CsZnSbBrCl5 (P1) / DFT (PBEsol) (remark: doubtful: the cell and its end members may not have kept one structure) / energy of mixing ΔE_mix (reference states: CsZnSbCl6 and CsZnSbBr6, both in space group P312) -0.628 meV/atom